Calculations on AlLa₅Te₄ (I4/m) with r²SCAN, with independent particles yield a k (film, λ = 365 nm) of 1.07 and a n_film(365 nm) of 2.73.
With r²SCAN+rVV10, with independent particles, we obtain for Hf₂CsTe₆ (Immm) a k (film, λ = 365 nm) of 1.64 and a n_film(365 nm) of 3.24.